Computed values

| Formula | Space group | Method | Atomic volume [Å³ per atom] |
|---|---|---|---|
| HgAl2Se2 | R-3m | vdW-DF3-opt2 | 27 |